First-principles data

tetragonal PdS, (121) slab, top layer S, then S and Pd, from the bulk band edges; HSE06; E_vac − E_CBM 5.51 eV
Mg5Ni3O8 in R-3m, (01-12) slab, top layer Mg3NiO4, then Mg2Ni2O4, from the bulk band edges; r2SCAN+U; E_vac − E_CBM 0.99 eV